Simulation summary

According to DFT-r2SCAN, orthorhombic Ni4GaSi (space group Pmc2_1) has a unscreened plasma energy of free electrons of 2.94 eV, a least unscreened plasma energy over polarisations of 2.44 eV, a lowest plasmon of 19.31 eV, a plasmonic quality −ε1/ε2 at 633 nm of 0.37, a sunlight absorbed by an opaque piece of 40 % and a daylight through a 10 nm film of 30 %.

At the DFT-r2SCAN level, orthorhombic NiAl3 (space group Cmcm) shows an energy of formation of -0.36 eV per atom. In experiments on NiAl3 (orthorhombic, Pnma), the formation enthalpy is -150.6 kJ/mol (298 K).

At the DFT-r2SCAN level, tetragonal YbZr2H7 (space group I4mm) shows an electrons per atom (filled shells, Yb 5d) of 1.8, a band centre from the Fermi level (filled shells, Yb 5d) of -5.42 eV, an electrons per atom (filled shells, Yb 4f) of 13.7, a band centre from the Fermi level (filled shells, Yb 4f) of -0.36 eV, an electrons per atom (filled shells, Zr 4d) of 3.1 and a band centre from the Fermi level (filled shells, Zr 4d) of -3.60 eV.

According to DFT-r2SCAN, rhombohedral Zr3Co8Ir (space group R3m) has a mean Bader basin volume (Zr) of 13.1 Å³, a mean Bader basin volume (Co) of 12.8 Å³ and a mean Bader basin volume (Ir) of 20.1 Å³.

According to DFT-r2SCAN, tetragonal Rh2PdZn4 (space group I4/mmm) has an interband ε2 (0.5 eV) of 28, an interband ε2 (0.75 eV) of 28, an interband ε2 (1 eV) of 30, an interband ε2 (1.25 eV) of 28, an interband ε2 (1.5 eV) of 27 and an interband ε2 (2 eV) of 20.

At the r²SCAN+rVV10 level, FrK5Cl6 (space group C2/m) shows a calculated least direct gap of 5.45 eV, a calculated band gap with spin-orbit coupling of 5.36 eV and a calculated least direct gap with spin-orbit coupling of 5.36 eV.

According to DFT-r2SCAN, the 99Ru Mössbauer spectrum of CrMn2Ru5 (space group Cm) has a mean isomer shift against Ru metal of 0.03 mm/s.

According to r²SCAN shifted to the HSE06 gap+SOC, monoclinic K3Y2BiS6 (space group C2/m) has an onset of direct absorption at 1 per μm of 3.25 eV, a calculated onset above band gap of 0.03 eV, an onset of direct absorption at 10 per μm of 3.25 eV, a direct absorption at 589 nm of 0.00 per μm and an efficiency of an ideal solar cell 0.5 μm thick by direct absorption of 2.5 %.